First-principles data

Within HSE06-D3(BJ)//r²SCAN+rVV10, the etch step (*N)(*O)2Si(NH2) + HF(g) + NH3(g) → (*N)(*O)2SiF + NH3(g) + NH3(g) (HF replacing NH2, with NH3 as the proton's relay) on amorphous Si$_2$N$_2$O terminated with 1.7 NH$_2$, 3.4 OH and 3.4 NH groups per nm² (at the Si that starts bonded to O at 1.63, O at 1.64, N at 1.71 and N at 1.72 Å, whose 1.71 Å bond breaks, 1.18 nm² cell) (remark: r2SCAN+rVV10 missed its lab check on barriers; a higher saddle may lie on the way; its edge-sharing tetrahedra may be unusually reactive; one patch of a glass that a learned potential made; one site of one small amorphous model; the saddle covers only a later part of the step; the saddle may be that of another motion; the surface is metastable, as it has a lower form) is found to have a transition-state energy (relative to the separated reactants) of -1.13 eV and an overall barrier (largest rise from any state to a later one, desorption included) of 1.32 eV. Within r²SCAN with semicore states, a Ga atom (bonded to 4 O at 1.83 to 1.90 Å) (the 2nd highest in coupling of 3 such) in amorphous Ga-Zn oxide (Ga:Zn = 2:1) (defect-free, quenched sample 6) (remark: such values missed their lab check; a learned potential made the glass) is found to have a quadrupole coupling C_Q of ⁷¹Ga of 13.4 MHz. Within ωB97X-D3(BJ), the transition state of the gas-phase protolysis Nb(N(CH3)2)5 + H2O2 → Nb(N(CH3)2)4(OOH) + HN(CH3)2 (singlet path) is found to have a H-N distance (forming bond) of 1.28 Å and a H-N Mayer bond order (forming bond) of 0.43. The recoil ejection of MgF3 from the surface of fluorinated MgO(111), with 13.1 bridging F per nm² (kick along the outward normal to the group MgF3 as a whole with ligands that it shared with its neighbours, which has 3 Mg-O and 6 F-Mg bonds to the surface and whose Mg lies 0.96 Å below the highest atom, 0.91 nm² cell at 0 K, one trajectory after a recoil of 19.11 eV) was studied in r²SCAN molecular dynamics, where its greatest force pulling the MgF3 back equals 7.60 eV/Å, its rise of the MgF3 at the greatest force equals 0.690 Å, its angle of its flight from the normal (as the MgF3 comes clear) equals 0 degrees, its kinetic energy of its lateral motion (as the MgF3 comes clear) equals 0.00 eV, its kinetic energy of its rotation and vibration (as the MgF3 comes clear) equals 2.25 eV and its kinetic energy of the slab (as the MgF3 comes clear) equals 0.53 eV. Within hybrid DFT (HSE06), Mo substituting for Ge (MoGe) in ordered GeSe$_{0.75}$S$_{0.25}$ [P$\bar{1}$, #2] (an ordered alloy, on the 2i site with 1 S + 2 Se neighbours at a mean 2.53 Å) (remark: a charge may not be stable) is found to have a lowest stable charge of -2 e. Within HISS, interstitial O near the interfaces of the Hf$_{0.5}$Zr$_{0.5}$O$_2$/SiO$_2$/Si(001) structure (4.6 Å into the amorphous Hf0.5Zr0.5O2 from interface 3, the second interface of SiO2 with Hf0.5Zr0.5O2, bonded to 1 Hf + 2 Zr at charge -2, Fermi level at the VBM of Si, against O2 molecules) (remark: one site in one model; not converged with the cell's size; not checked against measurements) is found to have a formation energy (charge -2) of -2.46 eV. the reaction C2H2* → 2 CH* on Al-terminated θ-CuAl2(001) precovered with 5.5 N per nm² (1.46 nm² cell) was studied in harmonic transition-state theory on rev-vdW-DF2 (remark: this method missed its lab check on clean surfaces' barriers; the surface itself rearranges; the barrier may be too high, as the path starts above the reactants' lowest state; the layer rearranges into a higher form than its reference, and a lower one may exist), where its log10 of the backward rate constant in s⁻¹ (300 °C, per site at unit coverages) equals -6.6. An In atom (bonded to 5 O; to 6 O without the defect; 2.29 Å from the defect) at an O vacancy with one H 2.3 Å away (charge -1; as H on metal; the missing O was bonded to 2 In and 2 Zn; the metals nearest to the vacant site are Zn at 1.6 Å, In at 1.8 Å, Zn at 1.9 Å, In at 2.3 Å and Ga at 3.4 Å) in a-InGaZnO$_4$ (cooling rate 270 K/ps) was studied in HSE06 on r²SCAN geometries (remark: such values missed their lab check, which had only other elements; a learned potential made the glass; it may ionize in a larger cell; metals trap two of the electrons, and in HSE06 such forms are almost never as stable as charge +1), where its quadrupole coupling C_Q of ¹¹⁵In equals 256 MHz. Within B3LYP-D4/C-PCM, the Al(OH)$_2$(H$_2$O)-SbH$_2$ + H$_2$O$_2$ reaction in water (Al–Sb bond oxidation, cluster model of AlSb) (3 further explicit waters, etchant at 1 mol/L, multistep oxidation) (remark: this method missed its lab check; the metal has fewer neighbors than in many solids, so may react far more easily than its film; the metal may hold too few waters; ωB97M-V's barriers on metals are below measured ones) is found to have a Gibbs energy rise at 25 °C (between the two points that set ωB97M-V's barrier) of 30.7 kJ/mol. the ZrSSe-on-GaSe heterobilayer in the AbbA CbA stacking, ZrSSe planes S-Zr-Se bottom to top (sites lettered from the bottom, anions in capitals, strained to a common lattice) was studied in DFT (LDA) (remark: not checked against measurements), where its energy relative to AbbA BaC stacking equals -22.74 meV per unit cell, its interlayer spacing between the facing atomic planes equals 2.886 Å, its electrostatic potential step (vacuum above minus below) equals -139.9 mV, its interlayer shear mode of rigid layers equals 17.6 cm-1 and its interlayer breathing mode of rigid layers equals 32.9 cm-1. K substituting for In (KIn) in bixbyite indium oxide (on the 8a site with 6 O neighbours at a mean 2.18 Å) was studied in hybrid DFT (HSE06) (remark: the host's gap may be too narrow), where its transition level above valence band (+1/-2) equals 1.20 eV and its transition level below conduction band (+1/-2) equals 1.40 eV. Within PW6B95-D3(BJ)//ωB97X-D3(BJ), the gas-phase ligand exchange Ni(CH2CHCH2)Cp + In(CH3)3 → Ni(CH3)Cp + In(CH2CHCH2)(CH3)2 (remark: not checked against measurements; the saddle lies below the separated products; part of the path wasn't followed, so the barrier may be higher) is found to have an activation enthalpy at 298 K (from separated reactants, singlet path) of 64.9 kJ/mol. Within HISS, near-interface N vacancy in HfO$_2$/GaN(0001) (0.9 Å into the GaN from interface 2, the N face, (000-1), of GaN against HfO2, total charge +2, reaction: H in the N vacancy → the vacancy + H on a nearby anion) (remark: one path at one site in one model; not checked against measurements) is found to have a forward barrier of 2.39 eV. A Zn atom (neighbours O at 1.89, 1.92, 2.04 and 2.06 Å; nearest metal Zn at 2.51 Å; 1.93 Å from the defect) at an O vacancy (charge +2; the missing O was bonded to 1 Ga and 2 Zn; nearest metals Zn at 1.9 Å, Ga at 2.2 Å, Zn at 2.6 Å, Ga at 3.2 Å and Ga at 3.9 Å) in amorphous ternary oxide containing gallium and zinc in a mole ratio of 1 to 2 was studied in LAK on r²SCAN geometries (remark: such values missed their lab check; a learned potential made the glass; includes a lasting rearrangement of the glass), where its quadrupole coupling C_Q of ⁶⁷Zn equals -25.7 MHz and its field-gradient asymmetry η equals 0.53. A surface Zr atom (bonded to 6 O, and to C of the adsorbate; 0.9 Å below the adsorbate-free surface's top heavy atom) beside intact adsorbed AlMe2Cl on bare monoclinic ZrO2(-111) (coverage 0.75 per nm²) was studied in r²SCAN ΔSCF on r²SCAN+rVV10 geometries (remark: its lab check passed, but had no case like this; its calibration, in a metal, may not carry over; less sure for a transition metal in a compound), where its core-level Zr 3d5/2 binding energy (from the vacuum level of the adsorbate-free surface, calibrated to one measured line) equals 186.88 eV. Within DFT (r2SCAN), substitutional Sn on the C site at the 90° Shockley partial dislocation in carbon (C) [Fd$\bar{3}$m, #227] (Burgers vector 1/6⟨112⟩, line along ⟨110⟩, glide plane (111), core structure: glide set, with the double-period reconstruction, one defect per 10.1 Å of line) is found to have a distance from Sn to its nearest atom (at the core, charge 0) of 1.95 Å, a Löwdin charge of Sn (at the core, charge 0) of 1.27 e, a distance of its best site from the core's centre (charge 0) of 0.2 Å and an excess Voronoi volume of its best site in the clean core (charge 0) of 3.4 %.